{"compound": "monoclinic bismuth cobalt iridium selenide (Bi2CoIrSe2)", "space_group": "P21", "method": "r2SCAN+rVV10", "calculated band-gap energy [eV]": 0.4}
{"compound": "triclinic cadmium aluminum tin arsenide (CdAl3SnAs5)", "space_group": "P1", "method": "r2SCAN+rVV10", "net magnetization [μ_B/atom]": 0.0}